Simulation summary

Q: What does r²SCAN give for AlB2-type TaB2 (space group P6/mmm)?
A: The density ρ is 12.30 g/cm3, the energy above the lowest-energy combination of other phases is 66 meV atom⁻¹, the cohesive energy per atom is 7.42 eV per atom and the total DOS at the Fermi energy is 0.31 per eV per atom.
As measured, it has a density of 12.58 g/cm³ and a cohesive energy of 7.37 eV per atom (hexagonal, atomization energy from thermochemical data at 298 K).